Relaxed structures from a DFT study of interstitial H in amorphous In-Sn oxide (In:Sn = 9:1)

They can include metastable forms and reference structures, such as a clean host or a free molecule. Learned potentials proposed many of the starting structures, and made any amorphous part.

A periodic cell (HIn54O93Sn6, charge +1), relaxed in r2SCAN:
154
Lattice="12.6085 0 0 0 12.6085 0 0 0 12.6085" pbc="T T T"
O 9.185 9.541 0.042
In 6.139 1.693 0.104
O 12.159 8.58 0.069
O 10.222 6.69 0.459
O 5.921 11.113 0.467
O 0.198 11.936 0.647
In 12.379 6.346 0.712
In 4.272 9.727 0.698
In 1.097 9.824 0.724
In 5.936 4.894 0.797
O 2.743 11.076 0.879
In 8.274 11.22 0.919
In 2.363 0.539 1.049
In 11.822 2.834 1.051
O 2.007 6.416 1.223
O 9.811 3.906 1.268
O 7.429 0.471 1.541
O 4.539 1.029 1.507
In 10.609 8.822 1.545
O 1.165 2.267 1.754
O 6.414 3.099 1.84
In 8.622 2.251 1.855
O 4.82 8.137 1.91
O 12.546 4.641 2.043
In 7 8.126 1.95
In 2.126 4.343 2.088
In 9.293 5.781 2.08
O 10.707 1.35 2.237
O 7.155 5.892 2.302
O 4.324 5.295 2.417
O 12.272 9.992 2.424
O 9.851 11.11 2.367
Sn 5.755 12.213 2.364
In 11.784 12.047 2.507
O 9.018 7.946 2.626
O 11.94 7.263 2.728
Sn 3.216 7.129 2.757
O 7.175 10.57 2.785
O 2.203 8.877 2.97
O 1.974 0.066 3.103
O 4.579 10.807 3.115
In 4.949 2.718 3.35
O 1.787 5.88 3.734
O 2.861 3.19 3.845
In 1.148 1.851 3.935
O 8.837 2.731 3.875
O 5.878 0.901 3.969
In 12.17 5.474 4.017
In 0.301 8.766 3.984
In 2.732 10.944 4.036
O 9.967 5.678 4.107
In 5.884 5.963 4.074
O 6.727 8.044 4.09
In 8.758 10.959 4.177
O 12.178 0.314 4.399
In 10.514 1.636 4.474
O 12.002 3.192 4.515
In 5.794 9.798 4.586
O 4.058 6.895 4.728
In 8.833 7.503 4.771
O 5.36 4.109 4.89
O 9.689 9.365 5.036
In 8.806 4.301 5.237
O 1.075 10.393 5.155
O 9.223 0.076 5.266
In 2.734 5.088 5.377
O 7.516 5.945 5.503
O 11.988 7.852 5.615
O 3.983 9.82 5.618
O 6.98 11.194 5.568
In 7.027 0.853 5.718
O 3.034 12.515 5.873
O 0.496 5.173 6.001
In 0.755 12.242 6.128
O 1.149 1.837 6.217
O 7.647 2.849 6.279
In 12.194 3.356 6.702
In 4.194 8.011 6.705
In 3.139 1.829 6.941
O 5.282 1.8 6.863
O 10.515 1.761 6.899
O 10.196 4.403 6.932
In 10.625 9.171 6.885
In 5.82 3.937 6.955
O 3.348 3.998 7.018
O 6.294 8.732 7.032
O 9.246 7.432 7.119
O 11.629 11.514 7.133
O 2.507 6.671 7.19
In 0.457 7.056 7.171
In 3.609 11.104 7.346
O 5.124 6.162 7.362
Sn 9.811 12.461 7.353
In 7.152 6.903 7.649
O 7.776 0.278 7.662
In 7.141 10.587 7.705
O 9.252 10.519 7.777
In 8.882 2.952 7.979
O 7.608 4.811 8.123
O 1.747 11.838 8.114
O 12.164 8.841 8.255
O 3.43 9.256 8.276
In 10.029 5.959 8.377
O 5.383 11.617 8.411
Sn 3.541 5.52 8.57
In 5.774 1.073 8.8
O 0.016 3.224 8.78
O 12.073 6.235 8.785
In 0.037 10.851 8.925
O 3.592 1.568 9.072
O 4.939 4.165 9.168
O 10.077 0.288 9.321
O 7.255 2.446 9.355
In 11.573 1.786 9.775
O 7.11 6.775 9.797
O 9.767 2.864 9.873
O 7.451 10.33 9.904
O 2.334 4.663 9.962
O 3.599 7.124 9.959
O 0.206 0.099 10.128
In 2.297 0.184 10.073
In 6.787 4.425 10.154
In 0.164 4.819 10.172
O 9.878 8.235 10.197
O 9.829 5.527 10.34
Sn 3.046 9.222 10.259
O 1.099 9.605 10.301
In 12.05 8.24 10.49
O 11.22 10.504 10.536
O 3.524 11.218 10.502
In 8.514 1.088 10.584
Sn 9.267 10.111 10.666
In 3.589 3.093 10.77
In 5.673 11.159 10.774
O 6.321 0.505 10.876
In 5.665 7.39 11.075
O 4.938 9.267 11.18
O 0.611 6.572 11.295
In 8.75 6.952 11.478
O 2.603 1.425 11.718
O 5.413 3.334 11.722
In 9.669 3.933 11.724
O 9.179 11.978 11.716
In 2.679 6.361 11.841
In 11.431 12.217 11.764
O 11.214 1.661 11.907
O 11.876 4.25 11.972
O 7.687 5.017 11.97
O 4.704 5.932 12.119
O 8.249 2.252 12.303
O 2.676 8.603 12.253
H 1.808 3.407 12.443
O 7.124 7.788 12.54
O 2.525 4.046 12.582

A periodic cell (HIn54O93Sn6, charge +1), relaxed in HSE06:
154
Lattice="12.6085 0 0 0 12.6085 0 0 0 12.6085" pbc="T T T"
In 6.145 1.697 0.094
O 12.203 8.569 0.111
O 9.211 9.587 0.147
O 10.226 6.683 0.465
O 5.919 11.104 0.477
In 12.384 6.33 0.706
In 4.264 9.749 0.677
O 0.179 11.913 0.697
In 5.92 4.881 0.781
In 1.113 9.794 0.853
O 2.729 11.079 0.872
In 11.827 2.836 1.013
In 8.314 11.267 0.991
In 2.385 0.54 1.059
O 9.797 3.907 1.231
O 2.011 6.392 1.2
O 7.417 0.497 1.533
O 4.56 1.008 1.478
In 10.622 8.747 1.558
O 1.149 2.254 1.733
In 8.64 2.251 1.842
O 6.385 3.105 1.828
In 6.979 8.087 1.919
O 4.803 8.166 1.888
O 12.546 4.632 2.02
In 2.125 4.341 2.074
In 9.278 5.757 2.066
O 10.714 1.385 2.223
O 7.147 5.888 2.275
O 4.341 5.355 2.419
Sn 5.761 12.218 2.358
O 12.192 9.982 2.462
O 9.815 11.227 2.468
In 11.744 12.057 2.517
O 8.992 7.925 2.607
Sn 3.209 7.13 2.733
O 11.954 7.25 2.743
O 7.17 10.629 2.82
O 2.153 8.851 2.892
O 2.068 0.135 3.124
O 4.574 10.836 3.134
In 4.958 2.709 3.354
O 1.791 5.86 3.711
O 2.881 3.19 3.785
In 1.158 1.87 3.917
O 8.868 2.753 3.851
O 5.881 0.901 3.968
In 12.165 5.456 3.989
In 0.313 8.791 3.995
O 9.959 5.67 4.086
In 5.853 5.965 4.053
O 6.691 8.051 4.052
In 2.789 11.06 4.116
In 8.745 10.964 4.239
O 12.201 0.336 4.377
In 10.522 1.642 4.461
O 12.017 3.189 4.522
In 5.798 9.817 4.563
O 4.032 6.911 4.724
In 8.789 7.49 4.725
O 5.394 4.105 4.87
O 9.637 9.322 5.045
O 1.107 10.444 5.116
In 8.788 4.302 5.225
O 9.231 0.096 5.278
In 2.695 5.149 5.396
O 7.509 5.954 5.463
O 12.027 7.928 5.645
O 4.018 9.835 5.641
O 6.968 11.194 5.586
In 7.021 0.85 5.722
O 3.055 12.516 5.916
O 0.466 5.196 5.982
In 0.754 12.261 6.141
O 1.171 1.842 6.208
O 7.651 2.836 6.255
In 12.189 3.359 6.697
In 4.213 8.023 6.711
O 5.277 1.813 6.879
O 10.522 1.763 6.905
In 5.811 3.934 6.932
O 10.167 4.381 6.919
In 10.578 9.124 6.893
In 3.143 1.846 6.955
O 3.343 4.019 6.989
O 6.317 8.719 7.066
O 2.491 6.681 7.199
In 0.445 7.069 7.187
O 9.236 7.393 7.155
O 11.647 11.559 7.151
Sn 9.813 12.473 7.344
O 5.104 6.176 7.361
In 3.623 11.103 7.38
O 7.781 0.299 7.654
In 7.147 6.883 7.657
O 9.244 10.541 7.677
In 7.153 10.579 7.714
In 8.856 2.933 7.967
O 7.536 4.781 8.082
O 1.749 11.815 8.119
O 12.094 8.825 8.285
O 3.459 9.252 8.284
In 10.06 5.922 8.355
O 5.408 11.613 8.42
Sn 3.539 5.529 8.569
In 5.782 1.067 8.802
O 12.605 3.209 8.772
O 12.084 6.173 8.755
In 0.022 10.84 8.918
O 3.589 1.556 9.072
O 4.911 4.17 9.168
O 10.064 0.274 9.314
O 7.249 2.44 9.361
In 11.559 1.764 9.751
O 7.079 6.743 9.794
O 9.757 2.837 9.853
O 7.513 10.359 9.93
O 2.334 4.659 9.954
O 3.59 7.122 9.958
O 0.215 0.089 10.119
In 2.302 0.171 10.076
In 6.766 4.416 10.132
In 0.183 4.8 10.169
O 1.112 9.575 10.233
O 9.753 5.496 10.293
O 9.894 8.252 10.313
Sn 3.055 9.228 10.256
In 12.062 8.276 10.545
O 3.542 11.215 10.491
In 8.519 1.067 10.585
O 11.225 10.511 10.565
In 3.585 3.092 10.761
Sn 9.281 10.111 10.781
In 5.703 11.15 10.784
O 6.335 0.493 10.874
In 5.666 7.389 11.079
O 4.949 9.266 11.164
O 0.6 6.564 11.292
In 8.739 6.906 11.466
O 2.599 1.416 11.714
O 5.404 3.321 11.707
In 9.653 3.912 11.692
In 2.678 6.394 11.832
O 9.209 11.988 11.76
In 11.478 12.22 11.775
O 11.244 1.65 11.881
O 11.839 4.251 11.936
O 7.662 4.998 11.951
O 4.696 5.949 12.127
O 2.678 8.618 12.236
O 8.257 2.24 12.293
H 1.926 3.253 12.51
O 7.15 7.808 12.509
O 2.542 3.994 12.602

A periodic cell (HIn54O93Sn6, charge +1), relaxed in r2SCAN:
154
Lattice="12.6085 0 0 0 12.6085 0 0 0 12.6085" pbc="T T T"
In 6.23 1.643 0.04
O 12.162 8.563 0.087
O 10.176 6.644 0.44
O 5.905 11.063 0.457
In 5.969 4.754 0.731
In 12.312 6.3 0.709
In 4.224 9.733 0.749
O 0.129 11.887 0.688
In 1.063 9.854 0.805
O 2.727 11.138 0.782
In 8.248 11.132 0.846
In 11.87 2.828 1.05
In 2.44 0.582 1.066
O 9.875 3.892 1.244
O 7.477 0.383 1.493
O 4.633 1.044 1.478
O 2.206 6.333 1.466
In 10.577 8.78 1.534
O 1.21 2.264 1.729
O 6.735 3.006 1.708
In 8.724 2.172 1.808
In 2.254 4.209 1.973
O 4.746 8.115 1.987
In 6.945 8.089 1.969
O 0.05 4.659 2.07
In 9.234 5.742 2.063
O 10.742 1.345 2.238
O 4.37 4.355 2.162
O 7.07 5.851 2.293
O 9.781 11.104 2.341
Sn 5.787 12.187 2.338
O 12.174 9.955 2.494
In 11.707 12.009 2.524
O 8.972 7.906 2.622
O 11.844 7.247 2.659
O 2.142 9.166 2.808
O 7.133 10.498 2.773
Sn 3.05 7.399 2.924
O 4.558 10.831 3.113
O 2.104 0.225 3.153
In 5.228 2.731 3.178
O 5.941 0.884 3.933
O 8.839 2.699 3.856
In 1.078 1.937 3.956
O 2.384 3.606 4.022
In 12.142 5.503 3.996
In 0.293 8.711 4.018
O 9.941 5.655 4.084
In 5.959 5.932 4.13
O 6.702 8.015 4.117
In 8.705 10.96 4.147
In 2.724 11.06 4.066
O 1.504 6.736 4.16
O 12.189 0.319 4.379
In 10.489 1.611 4.506
O 11.912 3.208 4.54
O 4.064 6.711 4.579
In 5.778 9.79 4.577
O 5.561 4.018 4.812
In 8.864 7.492 4.779
O 9.56 9.395 5.1
In 8.808 4.26 5.227
O 1.082 10.392 5.156
O 9.217 0.036 5.277
In 2.507 5.215 5.393
O 7.566 5.943 5.537
O 11.834 7.9 5.636
O 3.954 9.744 5.596
O 6.942 11.195 5.571
In 7.017 0.839 5.732
O 3.041 12.5 5.889
O 0.383 5.204 6.031
In 0.735 12.241 6.133
O 1.116 1.821 6.248
O 7.672 2.807 6.291
In 12.142 3.351 6.707
In 4.209 8.021 6.767
O 5.272 1.782 6.856
O 10.495 1.756 6.882
In 3.122 1.865 6.925
In 5.795 3.909 6.916
O 3.39 4.039 6.934
In 10.586 9.204 6.906
O 10.169 4.432 6.962
O 6.297 8.723 7.048
In 0.422 7.136 7.136
O 11.604 11.497 7.116
O 2.479 6.701 7.173
O 9.233 7.443 7.157
O 5.109 6.182 7.343
In 3.589 11.089 7.357
Sn 9.806 12.457 7.361
O 7.778 0.233 7.681
In 7.161 6.885 7.656
In 7.134 10.576 7.712
O 9.255 10.512 7.914
In 8.876 2.985 7.991
O 7.524 4.779 8.105
O 1.729 11.827 8.113
O 12.165 8.87 8.239
O 3.436 9.246 8.303
In 10.079 6.012 8.399
O 5.37 11.604 8.396
Sn 3.521 5.503 8.541
In 5.74 1.058 8.803
O 12.562 3.249 8.773
O 12.115 6.324 8.828
In 0.036 10.847 8.929
O 3.571 1.555 9.05
O 4.908 4.161 9.169
O 10.133 0.272 9.313
O 7.245 2.416 9.345
In 11.602 1.78 9.796
O 2.277 4.567 9.795
O 7.116 6.761 9.807
O 9.777 2.834 9.858
O 7.406 10.24 9.91
O 3.567 7.084 9.995
In 2.309 0.164 10.088
In 6.76 4.389 10.13
In 0.185 4.85 10.143
O 0.221 0.08 10.153
O 9.897 8.189 10.16
O 9.869 5.498 10.343
Sn 3.036 9.185 10.287
O 1.104 9.573 10.293
In 8.526 1.039 10.512
In 12.07 8.228 10.51
O 11.234 10.471 10.529
O 3.527 11.182 10.468
Sn 9.274 10.079 10.573
O 6.341 0.444 10.844
In 3.537 3.1 10.759
In 5.656 11.107 10.771
In 5.668 7.363 11.09
O 4.901 9.224 11.229
O 0.659 6.55 11.376
In 8.743 6.933 11.46
O 2.66 1.407 11.718
O 5.398 3.277 11.691
In 9.683 3.89 11.706
O 9.173 11.925 11.653
In 11.412 12.188 11.767
O 11.254 1.648 11.919
O 7.699 4.97 11.93
O 11.956 4.236 11.975
In 2.711 6.42 11.98
O 8.335 2.179 12.238
H 1.458 3.895 12.197
O 4.72 5.931 12.182
O 2.639 8.595 12.321
O 2.364 4.187 12.398
O 7.119 7.754 12.563
O 9.2 9.49 12.584

A periodic cell (HIn54O93Sn6, charge +1), relaxed in HSE06:
154
Lattice="12.6085 0 0 0 12.6085 0 0 0 12.6085" pbc="T T T"
In 6.249 1.641 0.026
O 12.182 8.547 0.102
O 9.222 9.542 0.122
O 10.162 6.626 0.436
O 5.88 11.057 0.479
In 5.946 4.722 0.709
In 12.285 6.255 0.673
In 4.197 9.765 0.736
O 0.077 11.853 0.713
In 1.038 9.861 0.85
O 2.692 11.156 0.823
In 11.886 2.83 1.018
In 8.318 11.195 0.957
In 2.494 0.612 1.078
O 9.871 3.892 1.197
O 7.462 0.408 1.483
O 4.669 1.031 1.464
O 2.247 6.32 1.478
In 10.599 8.686 1.549
O 1.221 2.269 1.707
O 6.775 3.01 1.683
In 8.752 2.171 1.788
In 6.921 8.064 1.933
In 2.265 4.202 1.953
O 0.051 4.653 2.041
In 9.209 5.708 2.044
O 4.729 8.166 1.979
O 4.365 4.235 2.112
O 10.771 1.38 2.215
O 7.041 5.845 2.268
Sn 5.797 12.181 2.335
O 12.106 9.934 2.516
O 9.752 11.265 2.483
In 11.693 12.013 2.545
O 11.854 7.215 2.645
O 8.941 7.87 2.593
O 2.122 9.178 2.794
O 7.137 10.542 2.802
Sn 3.036 7.423 2.918
O 2.175 0.304 3.172
In 5.304 2.714 3.16
O 4.555 10.868 3.154
O 8.873 2.717 3.828
O 5.972 0.879 3.928
In 1.078 1.966 3.949
O 2.295 3.685 4.008
In 12.154 5.49 3.966
In 0.302 8.728 4.026
O 9.936 5.644 4.054
In 5.959 5.936 4.12
O 6.676 8.025 4.086
In 2.734 11.128 4.077
O 1.495 6.791 4.168
In 8.688 10.952 4.232
O 12.208 0.342 4.366
In 10.492 1.608 4.492
O 11.905 3.202 4.548
O 4.053 6.66 4.506
In 5.766 9.799 4.562
In 8.831 7.474 4.72
O 5.589 4.018 4.783
O 9.545 9.334 5.084
O 1.095 10.447 5.117
In 8.807 4.256 5.211
O 9.215 0.056 5.296
In 2.491 5.25 5.388
O 7.574 5.95 5.506
O 3.982 9.725 5.632
O 6.925 11.181 5.591
In 7.014 0.828 5.742
O 11.871 7.957 5.663
O 3.051 12.502 5.921
O 0.362 5.221 6.011
In 0.744 12.26 6.148
O 1.136 1.829 6.245
O 7.673 2.796 6.256
In 12.138 3.354 6.693
In 4.239 8.046 6.84
O 5.27 1.786 6.865
O 10.496 1.754 6.892
In 3.126 1.875 6.941
In 5.782 3.897 6.882
O 3.407 4.051 6.907
O 10.142 4.4 6.944
In 10.545 9.146 6.914
In 0.423 7.142 7.143
O 6.321 8.707 7.122
O 11.634 11.554 7.146
O 2.477 6.71 7.182
O 9.234 7.396 7.208
O 5.096 6.196 7.346
Sn 9.81 12.461 7.349
In 3.597 11.091 7.371
O 7.775 0.255 7.68
In 7.168 6.859 7.668
In 7.145 10.573 7.732
O 9.238 10.536 7.751
In 8.843 2.953 7.969
O 7.464 4.745 8.066
O 1.739 11.802 8.129
O 12.11 8.862 8.27
O 3.445 9.263 8.332
In 10.112 5.948 8.374
O 5.383 11.59 8.412
Sn 3.518 5.5 8.535
In 5.742 1.043 8.802
O 12.524 3.252 8.757
O 12.121 6.292 8.806
In 0.02 10.842 8.927
O 3.574 1.534 9.048
O 4.88 4.167 9.187
O 10.111 0.249 9.311
O 7.231 2.402 9.346
In 11.582 1.761 9.748
O 2.268 4.532 9.748
O 9.758 2.806 9.825
O 7.087 6.717 9.807
O 7.487 10.296 9.945
O 3.554 7.075 10.004
O 0.227 0.085 10.139
In 2.317 0.147 10.094
In 6.742 4.368 10.106
In 0.209 4.845 10.127
O 9.826 5.462 10.304
O 9.9 8.209 10.291
Sn 3.04 9.194 10.3
O 1.11 9.561 10.259
In 8.523 1.007 10.503
In 12.076 8.253 10.538
O 3.542 11.18 10.509
O 11.227 10.487 10.554
Sn 9.286 10.07 10.745
O 6.355 0.43 10.843
In 3.527 3.094 10.753
In 5.685 11.094 10.797
In 5.667 7.354 11.096
O 4.913 9.216 11.212
O 0.663 6.55 11.369
In 8.725 6.864 11.439
O 2.668 1.401 11.712
O 5.384 3.258 11.687
In 9.68 3.852 11.669
O 9.208 11.941 11.72
In 11.438 12.217 11.761
O 11.281 1.669 11.879
O 11.956 4.253 11.95
O 7.679 4.935 11.904
In 2.712 6.45 11.998
O 8.352 2.154 12.218
H 1.446 3.937 12.18
O 4.718 5.963 12.218
O 2.638 8.621 12.315
O 2.355 4.213 12.369
O 7.148 7.769 12.53

A periodic cell (HIn54O93Sn6, charge +1), relaxed in r2SCAN:
154
Lattice="12.6085 0 0 0 12.6085 0 0 0 12.6085" pbc="T T T"
In 6.236 1.668 0.027
O 12.172 8.55 0.077
O 10.19 6.666 0.472
O 5.909 11.079 0.456
In 5.985 4.774 0.719
In 12.33 6.296 0.699
In 4.235 9.737 0.746
O 0.139 11.896 0.692
In 1.068 9.847 0.792
O 2.73 11.132 0.769
In 8.263 11.15 0.86
In 2.434 0.571 1.068
In 11.881 2.823 1.062
O 9.886 3.899 1.26
O 2.202 6.339 1.447
O 7.48 0.4 1.487
O 4.636 1.059 1.47
In 10.588 8.766 1.535
O 1.216 2.256 1.732
O 6.737 3.022 1.695
In 8.723 2.185 1.821
In 2.25 4.208 1.961
O 4.76 8.121 1.985
In 6.962 8.105 1.984
O 4.36 4.346 2.107
O 0.06 4.659 2.078
In 9.24 5.754 2.076
O 10.74 1.35 2.245
O 7.076 5.86 2.296
Sn 5.792 12.199 2.329
O 9.785 11.122 2.358
O 12.179 9.949 2.483
In 11.712 12.004 2.527
O 8.982 7.914 2.646
O 11.858 7.243 2.661
O 2.152 9.167 2.797
O 7.14 10.503 2.772
Sn 3.057 7.398 2.908
In 5.2 2.732 3.141
O 4.564 10.842 3.107
O 2.115 0.218 3.152
O 5.948 0.902 3.92
O 8.813 2.674 3.895
In 1.09 1.931 3.952
O 2.413 3.59 4.008
In 12.151 5.503 3.994
In 0.298 8.705 4.013
O 9.949 5.654 4.088
In 5.979 5.949 4.14
O 1.52 6.736 4.146
O 6.716 8.024 4.134
In 2.728 11.049 4.063
In 8.711 10.954 4.16
O 12.196 0.308 4.378
In 10.501 1.607 4.503
O 11.929 3.193 4.525
O 4.075 6.713 4.565
In 5.784 9.804 4.569
O 5.521 4.029 4.766
In 8.887 7.493 4.806
O 9.583 9.4 5.115
O 1.086 10.38 5.149
In 8.823 4.264 5.239
O 9.216 0.043 5.275
In 2.527 5.213 5.368
O 7.57 5.936 5.559
O 11.85 7.894 5.638
O 3.966 9.743 5.594
O 6.945 11.203 5.571
In 7.028 0.866 5.716
O 3.029 12.483 5.885
O 0.42 5.189 6.005
In 0.735 12.223 6.129
O 1.113 1.809 6.244
O 7.592 2.897 6.341
In 12.167 3.349 6.699
O 5.245 1.74 6.831
In 4.23 8.019 6.763
O 10.492 1.742 6.875
In 3.101 1.836 6.936
In 5.689 3.878 6.854
O 3.383 4.023 6.921
O 10.234 4.389 6.9
In 10.589 9.171 6.936
In 0.424 7.104 7.132
O 6.304 8.727 7.07
O 11.614 11.496 7.131
O 2.507 6.692 7.168
O 9.265 7.426 7.154
O 5.16 6.161 7.297
In 3.599 11.087 7.358
Sn 9.812 12.447 7.358
O 7.784 0.263 7.659
In 7.194 6.898 7.667
In 7.135 10.59 7.712
O 9.254 10.516 7.906
In 8.913 2.957 7.975
O 1.741 11.834 8.118
O 7.924 4.913 8.277
O 12.183 8.86 8.258
O 3.443 9.243 8.299
In 10.002 5.901 8.423
O 5.377 11.621 8.398
Sn 3.562 5.504 8.53
In 5.755 1.081 8.794
O 12.606 3.235 8.771
O 12.078 6.276 8.771
In 0.048 10.846 8.937
O 5.03 4.169 9.036
O 3.58 1.576 9.063
O 10.128 0.294 9.308
O 7.273 2.432 9.322
In 11.616 1.786 9.799
O 2.329 4.568 9.791
O 7.107 6.793 9.818
O 9.81 2.872 9.858
O 7.414 10.278 9.914
O 3.598 7.082 9.98
In 2.316 0.165 10.086
In 6.825 4.412 10.106
In 0.178 4.86 10.126
O 0.227 0.085 10.159
O 9.882 8.216 10.164
Sn 3.045 9.187 10.284
O 1.111 9.579 10.307
O 10.047 5.553 10.45
In 8.542 1.062 10.519
In 12.06 8.223 10.493
O 11.236 10.484 10.532
O 3.535 11.186 10.458
Sn 9.274 10.098 10.59
O 6.35 0.469 10.836
In 3.522 3.088 10.786
In 5.66 11.13 10.772
In 5.68 7.384 11.112
O 4.91 9.243 11.23
O 0.669 6.558 11.339
In 8.77 6.942 11.471
O 5.407 3.299 11.643
O 2.665 1.392 11.727
In 9.719 3.905 11.72
O 9.181 11.945 11.662
In 11.42 12.198 11.772
O 11.25 1.657 11.922
O 7.73 4.987 11.922
O 12.036 4.227 12.002
In 2.717 6.415 11.961
O 8.344 2.203 12.238
H 1.415 3.944 12.191
O 4.726 5.94 12.179
O 2.655 8.587 12.312
O 2.34 4.191 12.385
O 7.139 7.757 12.58
O 9.211 9.508 12.6

A periodic cell (HIn54O93Sn6, charge +1), relaxed in HSE06:
154
Lattice="12.6085 0 0 0 12.6085 0 0 0 12.6085" pbc="T T T"
In 6.249 1.671 0.01
O 12.197 8.53 0.095
O 9.238 9.561 0.135
O 10.18 6.645 0.47
O 5.88 11.075 0.477
In 5.961 4.746 0.694
In 12.31 6.251 0.66
In 4.21 9.764 0.73
O 0.09 11.863 0.718
In 1.043 9.854 0.839
O 2.696 11.143 0.808
In 11.899 2.824 1.032
In 8.339 11.215 0.971
In 2.483 0.592 1.09
O 9.883 3.9 1.209
O 7.464 0.426 1.473
O 4.669 1.047 1.459
O 2.238 6.327 1.454
In 10.61 8.671 1.55
O 1.224 2.256 1.716
O 6.773 3.027 1.662
In 8.749 2.185 1.8
In 2.257 4.201 1.94
O 4.352 4.221 2.045
In 6.941 8.083 1.954
O 4.744 8.172 1.979
O 0.06 4.653 2.05
In 9.215 5.721 2.059
O 10.765 1.386 2.221
O 7.047 5.853 2.273
Sn 5.804 12.192 2.326
O 12.11 9.929 2.505
O 9.755 11.29 2.505
In 11.702 12.007 2.549
O 8.954 7.879 2.623
O 11.87 7.214 2.65
O 2.13 9.18 2.782
O 7.147 10.546 2.797
Sn 3.042 7.422 2.896
In 5.272 2.714 3.12
O 2.173 0.285 3.175
O 4.564 10.88 3.151
O 5.981 0.897 3.915
In 1.087 1.959 3.947
O 8.844 2.696 3.869
O 2.329 3.664 3.992
In 12.16 5.489 3.962
In 0.304 8.719 4.022
O 9.943 5.644 4.059
In 5.978 5.951 4.133
O 6.692 8.033 4.108
In 2.737 11.108 4.075
O 1.511 6.793 4.151
In 8.694 10.949 4.247
O 12.21 0.329 4.368
In 10.501 1.603 4.487
O 11.922 3.183 4.532
O 4.061 6.657 4.481
In 5.772 9.811 4.558
O 5.539 4.025 4.735
In 8.858 7.474 4.759
O 9.569 9.343 5.102
O 1.095 10.432 5.11
In 8.824 4.26 5.228
O 9.208 0.067 5.297
In 2.51 5.248 5.356
O 7.577 5.939 5.529
O 3.991 9.725 5.63
O 6.926 11.19 5.591
In 7.017 0.854 5.731
O 11.89 7.956 5.671
O 3.031 12.484 5.917
O 0.401 5.205 5.975
In 0.74 12.24 6.141
O 1.126 1.815 6.242
O 7.577 2.897 6.318
In 12.164 3.357 6.685
O 5.232 1.731 6.842
In 5.666 3.857 6.819
In 4.257 8.047 6.838
O 10.488 1.738 6.896
O 3.382 4.034 6.89
O 10.218 4.357 6.875
In 10.551 9.116 6.946
In 3.095 1.844 6.957
In 0.421 7.098 7.138
O 6.327 8.717 7.144
O 2.507 6.699 7.176
O 9.267 7.383 7.189
O 11.643 11.55 7.162
O 5.153 6.181 7.278
In 3.608 11.092 7.372
Sn 9.813 12.451 7.35
O 7.781 0.279 7.659
In 7.203 6.877 7.676
In 7.145 10.589 7.734
O 9.24 10.534 7.757
In 8.887 2.928 7.955
O 1.75 11.809 8.136
O 7.936 4.898 8.268
O 12.128 8.845 8.3
O 3.452 9.264 8.329
In 10.011 5.836 8.403
O 5.387 11.612 8.414
Sn 3.572 5.496 8.513
O 12.074 6.216 8.727
In 5.75 1.072 8.799
O 12.586 3.231 8.757
In 0.032 10.84 8.937
O 5.054 4.176 8.975
O 3.573 1.563 9.071
O 10.106 0.271 9.311
O 7.264 2.415 9.32
In 11.597 1.768 9.75
O 2.347 4.53 9.748
O 9.798 2.848 9.827
O 7.083 6.76 9.817
O 3.597 7.067 9.978
O 7.492 10.335 9.952
O 0.231 0.09 10.146
In 2.32 0.139 10.094
In 6.82 4.393 10.073
In 0.211 4.856 10.1
O 9.886 8.239 10.293
Sn 3.051 9.197 10.297
O 1.121 9.579 10.281
O 10.021 5.524 10.431
In 8.536 1.032 10.51
In 12.067 8.258 10.527
O 3.554 11.184 10.502
O 11.231 10.502 10.562
O 6.359 0.458 10.838
In 3.485 3.068 10.804
Sn 9.286 10.093 10.756
In 5.69 11.118 10.801
In 5.683 7.377 11.118
O 4.924 9.234 11.216
O 0.675 6.563 11.316
In 8.754 6.877 11.453
O 5.379 3.282 11.618
O 2.662 1.37 11.732
In 9.715 3.867 11.683
O 9.216 11.962 11.731
In 11.446 12.231 11.769
O 11.278 1.684 11.883
O 7.703 4.953 11.893
O 12.068 4.244 11.981
In 2.718 6.442 11.97
O 8.355 2.183 12.214
H 1.375 4.006 12.18
O 4.723 5.971 12.211
O 2.656 8.607 12.301
O 2.311 4.217 12.358
O 7.17 7.771 12.552
